formula, space group, case, method, remark, result
InGa2AlSb4, Pmm2, "Al_i^{×} defect, 32-atom supercell at -2.25% (100) epitaxial strain, {100} in tetragonal indexing", PBEsol, -, displacement d_max of the most displaced host atom 0.192 Å
InGaS3, R32, -, PBE, -, single-crystal elastic constant C33 120.4 GPa; single-crystal elastic constant C44 16.79 GPa; VRH Poisson's ratio 0.358; longitudinal wave velocity of the polycrystalline aggregate 4.914 km s⁻¹; polycrystalline shear wave velocity 2.308 km s⁻¹; Debye temperature from elastic constants 281.4 K
TiWPd2Si4, P4/mmm, "Ti_Pd^{×} defect (next to 2 Pd, 8 Si and 4 W), 32-atom supercell, elemental reference states", PET-OMAD-S (machine-learned potential), -, defect formation energy 0.57 eV
wollastonite-1A (CaSiO3), -, "Ga_Si defect (site 2 of 3), 1 of 6 replaced", r²SCAN+rVV10, doubtful: it includes the strain energy of another functional's geometry, substitution energy E_sub 6.32 eV
YAl2N3, Cmc21, -, PBEsol, -, lattice constant a 10.12 Å; unit cell dimension b 5.745 Å; c-axis lattice parameter 5.104 Å; mass density 4.139 g/cm3; average nearest-neighbor distance 1.947 Å; shortest interatomic distance 1.875 Å
monoclinic NaOH(010), -, 8.4 Å slab, r2SCAN, -, electron affinity χ 1.14 eV
L10 CoPt(110), -, 9.4 Å slab, PBE, doubtful: it includes the strain energy of another functional's geometry, surface formation energy 2.14 J/m^2
HfSi2, -, "(110) surface slab, approximately 11 Å thick", r²SCAN+D3(BJ)-ATM+SOC, -, work function 3.18 eV